Crystal & Symmetry & Case & Functional & Remark & Result \\
\hline
tetragonal Y$_{2}$ScIn$_{2}$ & P4/mbm, No. 127 & - & TASK & - & computed band gap E$_{g}$ 0.00 eV \\
hexagonal Ag$_{3}$In & P6$_{3}$/mmc, No. 194 & - & PBEsol+D3(BJ) & - & D(E) averaged from about 0.2 eV below to about 0.2 eV above E$_{F}$ 0.308 states/eV per atom \\
Ca6GeO8 & Fm-3m & neutral Li interstitial, 30-atom cell, from the pure elements & PBEsol & doubtful & defect formation enthalpy ΔH$_{f}$ -0.17 eV \\
monoclinic TaPt$_{3}$Ni(001) slab & C2/c, No. 15 & d$_{slab}$ = 8.9 Å & r2SCAN & - & surface energy per unit area 2.12 J/m2 \\
monoclinic Y$_{4}$N$_{2}$STe$_{2}$(010) slab & C2/m, No. 12 & d$_{slab}$ = 7.9 Å & vdW-DF-cx & - & electron affinity χ 2.79 eV \\
orthorhombic Fe$_{6}$Co$_{3}$Ni$_{3}$Pt$_{2}$ & Amm2, No. 38 & - & r2SCAN & - & enthalpy of formation -0.12 eV/atom \\
monoclinic CoAg$_{3}$Cu$_{2}$(100) slab & C2/m, No. 12 & d$_{slab}$ = 4.1 Å & HSE06 & doubtful: it includes the strain energy of another functional's geometry & surface energy per unit area 1.07 J/m2 \\
tetragonal Mg$_{5}$PdCu$_{4}$(110) slab & P4/mmm, No. 123 & d$_{slab}$ = 6.6 Å & HSE06 & - & work function Φ 3.95 eV \\
Ti2CoIn & P-1 & Fe substituting for Co, 1 in 6 & r2SCAN & - & a-axis length 3.137 Å; length of lattice vector b 6.364 Å; cell length c 6.941 Å; mean distance between the dopant and its 9 nearest neighbours 2.547 Å; change in average atomic volume 0.056 % \\
Ti3IrCo2 & P-3m1 & (10-10) surface, 7.3 Å film & PBEsol & doubtful & maximum site-projected spin moment 0.119 μB \\
trigonal ordered Ga$_{0.75}$Al$_{0.25}$P$_{0.25}$As$_{0.75}$ & P3m1, No. 156 & neutral gallium on the phosphorus site (GaP), 32 atoms per supercell, pure elements as reference & PBEsol & doubtful & defect formation enthalpy ΔH$_{f}$ 1.99 eV \\
ScFeSi & I4/mmm & (100) surface, 3.8 Å film & PBEsol & - & work function Φ 3.60 eV \\